First-principles data

[PBEsol] Ti₃PtSi₄ (space group Pm, no. 6), -2% [001] uniaxial strain: distance from Ti to its farthest first-shell neighbor = 2.725 Å
[PBEsol] HfTiSi₄ (space group Amm2, no. 38), -1% [001] uniaxial strain: distance from Ti to its farthest first-shell neighbor = 2.759 Å, strain averaged over the two transverse directions = 0.202 %
[PBE+D3(BJ)] TiMoS₄ (space group P2/m, no. 10), biaxial ε∥ = +2%, (001) plane: distance from Ti to its farthest first-shell neighbor = 2.422 Å, εzz (z normal to the (001) plane) = -0.859 %
[PBEsol] BaTiO₃ (space group Amm2, no. 38): distance from Ti to its farthest first-shell neighbor = 2.167 Å
[PBE] HfNbTi2Si4 (space group Pmm2), at 12 GPa: distance from Ti to its farthest first-shell neighbor = 2.880 Å, volume strain εV = -7.804 %
[PBE] HfTiSi₂O₈ (space group Pm, no. 6), biaxial ε∥ = -1%, (001) plane: distance from Ti to its farthest first-shell neighbor = 2.043 Å, εzz (z normal to the (001) plane) = 1.005 %
[PBE] Ti3NiSi4 (space group Pmm2), at 8 GPa: distance from Ti to its farthest first-shell neighbor = 2.926 Å, volume strain εV = -5.602 %
[PBEsol] B11 TiCu, biaxial ε∥ = +1.5%, (001) plane (remark: doubtful): distance from Ti to its farthest first-shell neighbor = 3.128 Å